Calculated properties

We ran r2SCAN on a Ga atom (bonded to 4 O at 1.80 to 1.86 Å) (the higher in coupling of 2 such) in amorphous mixed oxide of indium, gallium and zinc in the atomic proportions 2:2:1 (defect-free, quenched sample 2) (remark: such values missed their lab check; a learned potential made the glass) and found that its ⁷¹Ga NMR quadrupolar coupling parameter C_Q is 19.9 MHz and its quadrupolar asymmetry parameter ηQ is 0.39. When a Ga atom (bonded to 4 O; 3.96 Å from the defect) at an O vacancy holding one H (charge +1; as H on metal; the missing O was bonded to 3 Ga; nearest metals Ga at 1.8 Å, Ga at 1.8 Å, Ga at 2.2 Å, Ga at 3.5 Å and Ga at 3.9 Å) in a-InGaO (In:Ga = 1:5) is calculated with LAK on r2SCAN geometries (remark: such values missed their lab check; a learned potential made the glass), the ⁷¹Ga NMR quadrupolar coupling parameter C_Q is 21.8 MHz. When a Ga atom (bonded to 4 O at 1.78 to 1.97 Å) in InGaZnO4 (amorphous, low density, 5.53 g/cm³) (defect-free, quenched sample 8) is calculated with r2SCAN (remark: such values missed their lab check; a learned potential made the glass; the sign means little, as η is near 1), the ⁷¹Ga NMR quadrupolar coupling parameter C_Q is -21.4 MHz and the quadrupolar asymmetry parameter ηQ is 0.92. When a Ga atom (bonded to 5 O; 4.00 Å from the defect) at an O vacancy holding one H (charge -1; as H on metal; the missing O was bonded to 3 Ga; nearest metals Ga at 1.4 Å, Zn at 2.0 Å, Ga at 2.3 Å, Zn at 3.0 Å and Ga at 3.2 Å) in amorphous mixed oxide of indium, gallium and zinc in the atomic proportions 1:2:1 is calculated with r2SCAN (remark: such values missed their lab check; a learned potential made the glass; metals trap two of the electrons, and in HSE06 such forms are almost never as stable as charge +1), the ⁷¹Ga NMR quadrupolar coupling parameter C_Q is -26.8 MHz and the quadrupolar asymmetry parameter ηQ is 0.65. We ran LAK on r2SCAN geometries on a Ga atom (bonded to 4 O; 3.70 Å from the defect) at an O vacancy holding one H (charge +1; as H on metal; the missing O was bonded to 3 In and 1 Zn; nearest metals Zn at 1.8 Å, In at 2.1 Å, In at 2.5 Å, In at 2.6 Å and Zn at 3.6 Å) in amorphous mixed oxide of indium, gallium and zinc in the atomic proportions 3:1:2 (remark: such values missed their lab check; a learned potential made the glass) and found that its ⁷¹Ga NMR quadrupolar coupling parameter C_Q is 12.2 MHz. We ran r2SCAN with semicore states on a Ga atom (bonded to 4 O at 1.79 to 1.91 Å) in amorphous Ga2O3 (defect-free, quenched sample 1) (remark: such values missed their lab check; a learned potential made the glass) and found that its ⁷¹Ga NMR quadrupolar coupling parameter C_Q is 22.8 MHz. We ran r2SCAN with semicore states on a Ga atom (bonded to 4 O at 1.83 to 1.90 Å) (the 2nd highest in coupling of 3 such) in a-GaZnO (Ga:Zn = 2:1) (defect-free, quenched sample 1) (remark: such values missed their lab check; a learned potential made the glass; the sign means little, as η is near 1) and found that its ⁷¹Ga NMR quadrupolar coupling parameter C_Q is -11.4 MHz. When a Ga atom (bonded to 4 O; to 5 O without the defect; 2.60 Å from the defect) at an O vacancy (charge 0; the missing O was bonded to 1 Ga and 3 Zn; nearest metals Zn at 1.5 Å, Zn at 1.6 Å, Zn at 1.9 Å, Ga at 2.6 Å and Zn at 3.1 Å) in amorphous mixed oxide of indium, gallium and zinc in the atomic proportions 1:3:6 is calculated with r2SCAN (remark: such values missed their lab check; a learned potential made the glass; includes a lasting rearrangement of the glass), the ⁷¹Ga NMR quadrupolar coupling parameter C_Q is 26.3 MHz and the quadrupolar asymmetry parameter ηQ is 0.07. When a Ga atom (bonded to 5 O at 1.85 to 2.00 Å) in a-InGaO (In:Ga = 1:2) (defect-free, quenched sample 1) is calculated with r2SCAN (remark: such values missed their lab check; a learned potential made the glass), the ⁷¹Ga NMR quadrupolar coupling parameter C_Q is -17.1 MHz and the quadrupolar asymmetry parameter ηQ is 0.55. We ran HSE06 on r2SCAN geometries on a Ga atom (bonded to 4 O at 1.83 to 1.92 Å) (the higher in coupling of 2 such) in a-GaZnO (Ga:Zn = 1:1) (defect-free, quenched sample 2) (remark: such values missed their lab check; a learned potential made the glass) and found that its ⁷¹Ga NMR quadrupolar coupling parameter C_Q is 19.2 MHz. We ran r2SCAN with semicore states on a Ga atom (bonded to 5 O at 1.86 to 2.13 Å) in amorphous mixed oxide of indium, gallium and zinc in the atomic proportions 4:2:3 (defect-free, quenched sample 3) (remark: such values missed their lab check; a learned potential made the glass) and found that its ⁷¹Ga NMR quadrupolar coupling parameter C_Q is 16.1 MHz. We ran r2SCAN on a Ga atom (bonded to 4 O; 3.06 Å from the defect) at interstitial H (charge -1; as a hydroxyl; nearest metals Zn at 2.4 Å, Ga at 2.4 Å, Ga at 2.9 Å, Ga at 3.1 Å and Ga at 3.6 Å) in a-GaZnO (Ga:Zn = 5:1) (remark: such values missed their lab check; a learned potential made the glass; metals trap two of the electrons, and in HSE06 such forms are almost never as stable as charge +1; includes a lasting rearrangement of the glass) and found that its ⁷¹Ga NMR quadrupolar coupling parameter C_Q is 20.8 MHz and its quadrupolar asymmetry parameter ηQ is 0.73.